According to DD-RSH-CAM, a phosphorus atom occupying a lead lattice site (P_Pb) in macedonite (TiPbO3) (remark: a further charge may be stable; this method missed its lab check) has a highest stable charge of 3 e and a lowest stable charge of 0.00 e.

At the HSE06 level, a lead atom occupying a silicon lattice site (Pb_Si) in beta-Si3N4 [P6_3/m, no. 176] (remark: a further charge may be stable) shows a highest stable charge of 0.00 e and a lowest stable charge of -2 e.

According to r²SCAN with HSE06 band edges, sodium in an interstitial position (Na_i) in gallium arsenide GaAs (remark: a lower state may be missing) has a highest stable charge of 1 e and a lowest stable charge of 0.00 e.

At the DD-RSH-CAM level, interstitial H in wurtzite CdS [P63mc] (remark: this method missed its lab check) shows a highest stable charge of 1 e and a lowest stable charge of -1 e.

At the HSE06 level, a molybdenum atom occupying a tantalum lattice site (Mo_Ta) in orthorhombic tantalum nitride Ta3N5 [Cmcm, no. 63] (occupying 8f with 6 N neighbours at an average 2.09 Å) shows a highest stable charge of 1 e and a lowest stable charge of -1 e.

At the r²SCAN+rVV10 with HSE06 band edges level, boron in an interstitial position (B_i) in alpha-Sb2Te3 (remark: a charge may not be stable; a lower state may be missing; a further charge may be stable; this method missed its lab check) shows a highest stable charge of 3 e.

At the r²SCAN+rVV10 with HSE06 band edges level, an oxygen atom occupying a selenium lattice site (O_Se) in monoclinic As2Se3 [P2_1/c, no. 14] (Wyckoff position 4e, coordinated by 2 As at 2.41 Å on average) (remark: a lower state may be missing; a charge may not be stable; a further charge may be stable) shows a highest stable charge of 0.00 e.

According to HSE06, nitrogen in an interstitial position (N_i) in cubic In4AsP3 [P-43m, no. 215] (ordered alloy) (remark: a lower state may be missing; this method missed its lab check) has a highest stable charge of 1 e and a lowest stable charge of 0.00 e.

At the HSE06 level, copper in an interstitial position (Cu_i) in 2H-WS2 [P6_3/mmc, no. 194] (remark: a lower state may be missing; this method missed its lab check) shows a highest stable charge of 1 e and a lowest stable charge of 0.00 e.

At the HSE06 level, a germanium atom occupying a carbon lattice site (Ge_C) in β-SiC (remark: a charge may not be stable) shows a highest stable charge of 2 e.

At the HSE06 level, magnesium in an interstitial position (Mg_i) in 2H-MoS2 (remark: a further charge may be stable; a lower state may be missing; this method missed its lab check) shows a highest stable charge of 2 e and a lowest stable charge of 0.00 e.

According to DD-RSH-CAM, Cu on Zn's site in zinc-blende ZnSe [F-43m] (remark: a further charge may be stable; this method missed its lab check) has a highest stable charge of 0.00 e and a lowest stable charge of -1 e.

At the HSE06 level, a phosphorus atom occupying a beryllium lattice site (P_Be) in wurtzite BeO [P6_3mc, no. 186] shows a highest stable charge of 3 e and a lowest stable charge of -3 e.

According to HSE06, interstitial As in zinc-blende InSb [F-43m] (remark: a lower state may be missing; this method missed its lab check) has a highest stable charge of 1 e and a lowest stable charge of 0.00 e.

According to DD-RSH-CAM, a manganese atom occupying a zirconium lattice site (Mn_Zr) in tetragonal ZrO2 (remark: this method missed its lab check) has a highest stable charge of 2 e and a lowest stable charge of -3 e.

According to r²SCAN with HSE06 band edges, interstitial Fe in GeSi3 [P-4m2] (an ordered alloy) (remark: a lower state may be missing; a further charge may be stable; this method missed its lab check) has a highest stable charge of 1 e and a lowest stable charge of 0.00 e.

At the r²SCAN+rVV10 with HSE06 band edges level, interstitial H in rhombohedral Bi2Te3 [R-3m] (remark: a lower state may be missing; this method missed its lab check) shows a highest stable charge of 1 e and a lowest stable charge of -1 e.

At the r²SCAN with HSE06 band edges level, interstitial Cr in monoclinic HfO2 [P21/c] (remark: a lower state may be missing; a charge may not be stable; the carriers may be the host's own) shows a highest stable charge of 5 e.

At the DD-RSH-CAM level, an arsenic atom occupying a fluorine lattice site (As_F) in rhombohedral YOF [R-3m, no. 166] (remark: a further charge may be stable) shows a highest stable charge of 4 e and a lowest stable charge of -2 e.

According to r²SCAN with HSE06 band edges, an antimony atom occupying a silicon lattice site (Sb_Si) in alpha-quartz SiO2 (remark: this method missed its lab check) has a highest stable charge of 1 e and a lowest stable charge of -1 e.

At the DD-RSH-CAM level, a silicon atom occupying a phosphorus lattice site (Si_P) in indium phosphide InP (remark: this method missed its lab check) shows a highest stable charge of 1 e and a lowest stable charge of -1 e.

According to DD-RSH-CAM, nickel in an interstitial position (Ni_i) in LiNbO3-type TaLiO3 (remark: a further charge may be stable; a lower state may be missing; this method missed its lab check) has a highest stable charge of 4 e and a lowest stable charge of 0.00 e.

At the DD-RSH-CAM level, a sulfur atom occupying a silicon lattice site (S_Si) in FeSi-type RuSi [P2_13, no. 198] (remark: a charge may not be stable; a further charge may be stable; this method missed its lab check) shows a highest stable charge of 2 e.

At the dielectric-dependent range-separated hybrid r²SCAN level, zinc atom replacing tungsten in a free-standing 2H-WSe2 monolayer shows a highest stable charge of 1 e and a lowest stable charge of -2 e.

At the DD-RSH-CAM level, a carbon atom occupying an aluminum lattice site (C_Al) in monoclinic scandium aluminum nitride ScAl7N8 [Cm, no. 8] (ordered alloy, Wyckoff position 2a, coordinated by 4 N at an average distance of 1.91 Å) (remark: this method missed its lab check) shows a highest stable charge of 1 e.

According to HSE06, a ruthenium atom occupying an aluminum lattice site (Ru_Al) in aluminum arsenide AlAs has a highest stable charge of 1 e.

At the r²SCAN+rVV10 with HSE06 band edges level, phosphorus in an interstitial position (P_i) in orthorhombic GeAsSe [Pnna, no. 52] (remark: a lower state may be missing; the guest may have taken a host atom's site; a charge may not be stable; a further charge may be stable) shows a highest stable charge of 3 e.

At the HSE06 level, interstitial Cu in 2H-MoTe2 [P63/mmc] (remark: a lower state may be missing; this method missed its lab check) shows a highest stable charge of 1 e and a lowest stable charge of 0.00 e.

At the r²SCAN+rVV10 with HSE06 band edges level, C on Mo's site in 2H-MoSe2 [P63/mmc] shows a highest stable charge of 1 e.

At the r²SCAN with HSE06 band edges level, Sn on In's site in InAl7N8 [Cm] (an ordered alloy) (remark: a further charge may be stable; this method missed its lab check) shows a highest stable charge of 1 e and a lowest stable charge of 0.00 e.

At the DD-RSH-CAM level, Cu on Hf's site in HfZrO4 [P-1] (an ordered alloy) (remark: the carriers may be the host's own; a charge may not be stable; a further charge may be stable; this method missed its lab check) shows a highest stable charge of 3 e.

At the HSE06 level, interstitial Ar in wurtzite AlN [P63mc] (remark: the carriers may be the host's own; a lower state may be missing; this method missed its lab check) shows a highest stable charge of 2 e and a lowest stable charge of 0.00 e.